Computed values

Task: estimate the ωB97X-D3(BJ) result for gaseous GeEt3Cl⁺ (doublet, cation of: chlorotriethylgermane).
Answer: highest Hirshfeld spin population on one ethyl ligand 0.67 and net Hirshfeld spin population at the Cl site 0.06

Task: estimate the ωB97X-D3(BJ) result for gaseous ZnEt2(OMe2)⁺ (doublet, cation of: (dimethyl ether)diethylzinc).
Answer: highest Hirshfeld spin population on one ethyl ligand 0.67 and Hirshfeld spin population on the dimethyl ether ligand 0.01